SrC2-II (C2/c) / r2SCAN meta-GGA / G 15.9 GPa / Young's modulus of elasticity 42.9 GPa
Ge₃₁TcTe₃₂ (R3m, no. 160) / r²SCAN+rVV10 / G 29 GPa / Young's modulus of elasticity 69 GPa
Mn₂Co₂Ni₂SnGe (Pmmm, no. 47) / r2SCAN meta-GGA / G 82 GPa / Young's modulus of elasticity 212 GPa
Sr8MgAl3Nb4O24 (P4/m) / r2SCAN meta-GGA / G 102 GPa / Young's modulus of elasticity 255 GPa
Ag2SiS3 (Cmc21) / r²SCAN+rVV10 / G 14 GPa / Young's modulus of elasticity 38 GPa
CsLa₆Ta₁₁WO₄₀ (P1̄, no. 2) / r2SCAN meta-GGA / G 27 GPa / Young's modulus of elasticity 65 GPa
Ti6Ru3ZnAl2 (I4/mmm) / r2SCAN meta-GGA / G 45 GPa / Young's modulus of elasticity 124 GPa
Nb₄Fe₆AlSi (P3̄m1, no. 164) / r2SCAN meta-GGA / G 100 GPa / Young's modulus of elasticity 250 GPa
Ta3Ni4Si4 (Immm) / r2SCAN meta-GGA / G 110 GPa / Young's modulus of elasticity 284 GPa
BaAl₂Sb₂ (P6₃/mmc, no. 194) / r²SCAN+rVV10 / G 29 GPa / Young's modulus of elasticity 72 GPa
Bi₇Cu₁₁Sb₅S₂₃ (Pm, no. 6) / r2SCAN meta-GGA / G 21 GPa / Young's modulus of elasticity 56 GPa
Li₈Th₃ZrTe₁₂ (P2, no. 3) / r2SCAN meta-GGA / G 8 GPa / Young's modulus of elasticity 22 GPa
La₄Ni₃Ir (Imm2, no. 44) / r2SCAN meta-GGA / G 14 GPa / Young's modulus of elasticity 39 GPa
AgCuBeGeS₄ (I4̄, no. 82) / r2SCAN meta-GGA / G 32 GPa / Young's modulus of elasticity 85 GPa
MnRhPdGa (I4̄m2, no. 119) / r2SCAN meta-GGA / G 72 GPa / Young's modulus of elasticity 189 GPa
ReCoOs₂ (Cmcm, no. 63) / r2SCAN meta-GGA / G 217 GPa / Young's modulus of elasticity 549 GPa
La2Si3O9 (P63/m) / r2SCAN meta-GGA / G 32 GPa / Young's modulus of elasticity 81 GPa
Sc₂ON (P6₃/mmc, no. 194) / r2SCAN meta-GGA / G 119 GPa / Young's modulus of elasticity 297 GPa
Ag6Mn5AuF36 (P-1) / r²SCAN+U / G 15 GPa / Young's modulus of elasticity 39 GPa
MgPt5Si (P4/mmm) / r2SCAN meta-GGA / G 70 GPa / Young's modulus of elasticity 190 GPa
Sr₈CrNb₁₅O₄₈ (P1, no. 1) / r2SCAN meta-GGA / G 62 GPa / Young's modulus of elasticity 158 GPa
Ni₃Al₂Si₃ (R3m, no. 160) / r2SCAN meta-GGA / G 92 GPa / Young's modulus of elasticity 233 GPa
LiSnP (P6₃mc, no. 186) / r²SCAN+rVV10 / G 19 GPa / Young's modulus of elasticity 47 GPa
NaY₂Al₇C₇ (P6̄m2, no. 187) / r2SCAN meta-GGA / G 93 GPa / Young's modulus of elasticity 225 GPa